We ran r2SCAN on Ni9Ga2Te (P4/mmm, no. 123) and found that its bulk modulus is 190 GPa.

When Ca(H2PO2)2 (C2/c, no. 15) is calculated with r2SCAN+rVV10, the bulk modulus is 22 GPa.

We ran r2SCAN on Nb2Fe3Zn (R-3m, no. 166) and found that its bulk modulus is 168 GPa.

We ran r2SCAN on Ca2ScPt7Ge3 (I-4m2) and found that its bulk modulus is 140 GPa.

When Ca2SF2 (P-3m1, no. 164) is calculated with r2SCAN, the bulk modulus is 73 GPa.

We ran r2SCAN on Ba2Mg12Si7 (P-6, no. 174) and found that its bulk modulus is 54 GPa.

We ran r2SCAN+rVV10 on Cu2GaSnTe4 (I-42m, no. 121) and found that its bulk modulus is 50 GPa.

When CsPt2Te3 (R-3m, no. 166) is calculated with r2SCAN+rVV10, the bulk modulus is 27 GPa.

When C8H8NO9Pr (P-1, no. 2) is calculated with r2SCAN+rVV10, the bulk modulus is 32 GPa.

We ran r2SCAN on Ti2V3Al3 (Pmmm, no. 47) and found that its bulk modulus is 119 GPa.

We ran r2SCAN on La12Ni6Au (Im-3) and found that its bulk modulus is 42 GPa.

We ran r2SCAN on ScRuGe (P-62m, no. 189) and found that its bulk modulus is 160 GPa.

When Cu3ZrTe4 (P-43m, no. 215) is calculated with r2SCAN+rVV10, the bulk modulus is 36 GPa.

When V5Mo4Au (P4/mmm, no. 123) is calculated with r2SCAN, the bulk modulus is 214 GPa.

We ran r2SCAN on MgNbRuIr (F-43m, no. 216) and found that its bulk modulus is 221 GPa.

When VMnCoPt (Pmmm) is calculated with r2SCAN, the bulk modulus is 163 GPa.

When FeInIrO6 (P-31c, no. 163) is calculated with r2SCAN+U, the bulk modulus is 178 GPa.

When PdPtGe (P-62m, no. 189) is calculated with r2SCAN, the bulk modulus is 188 GPa.

When CaNi2Zn3 (P6/mmm) is calculated with r2SCAN, the bulk modulus is 98 GPa.

We ran r2SCAN+U+rVV10 on CsMo3I3Cl4 (P-31c, no. 163) and found that its bulk modulus is 12 GPa.

When Sc7Rh2Se2 (Imm2, no. 44) is calculated with r2SCAN, the bulk modulus is 89 GPa.

When Ba2BiFeO6 (Fm-3m, no. 225) is calculated with r2SCAN+U, the bulk modulus is 141 GPa.

When LiNbO3 (Pnma, no. 62) is calculated with r2SCAN, the bulk modulus is 116 GPa. Experimentally, LiNbO3 (R3c) has a bulk modulus of 115.4 GPa (single crystal, 298 K, constant E, Reuss value from measured single-crystal elastic constants).

We ran r2SCAN on V6RhIr (Pm-3, no. 200) and found that its bulk modulus is 245 GPa.